DFT results

Q: What does GGA-PBE give for the (110) surface of B1 CaSe (8.4 Å film)?
A: The VBM depth below vacuum is 4.51 eV.

Task: estimate the PBEsol+U result for Sr3CaPb2Ti2O12 in P-4 (remark: doubtful).
Answer: reciprocal of the direction-averaged inverse hole effective mass 2.885 m_e

Q: What does optB88-vdW give for a neutral Ga-on-Sb antisite (site 3 of 3) in In4GaAs2Sb3 in Cm (30-atom cell, from the pure elements) (remark: doubtful: it includes the strain energy of another functional's geometry)?
A: The E$_f$ is 0.84 eV.

Q: What does LDA give for the (0001) surface of SnGe in R-3m (7.2 Å film, hydrogen-capped) (remark: doubtful: it includes the strain energy of another functional's geometry)?
A: The E$_{surf}$ with the bulk solid and H$_2$ molecules as reference states is 0.303 J/m^2.